DFT results

When Ti4AlCNO (space group Imm2, No. 44) is calculated with MACE-MPA-0 (machine-learned potential), the incompressibility is 149 GPa.